Calculated properties

bare Si(100) slab with p(2×2) dimer buckling, S atom (in C2H5S; bonded to C, and to Si of the surface) of reacted EtSH (split into C2H5S (on Si) and H (on Si)), coverage = 0.85/nm2 / r²SCAN+rVV10 (remark: other products may be lower) / sulfur–carbon bond length: 1.84 Å / adsorbate–surface S–Si bond length: 2.14 Å / vertical offset Δz from the highest non-H atom of the pre-adsorption surface: 1.6 Å
bare W(110), S atom (in C6H13S; bonded to C, and to 3 W of the surface) of reacted HexSH (split into C6H13S (on W) and H (on W)), coverage 0.88 per nm² / r²SCAN+rVV10 (remark: other products may be lower) / sulfur–carbon bond length: 1.85 Å / min. S-W bond length (to surface): 2.41 Å / longest S–W bond length to the surface: 2.45 Å / vertical offset Δz from the highest non-H atom of the pre-adsorption surface: 1.8 Å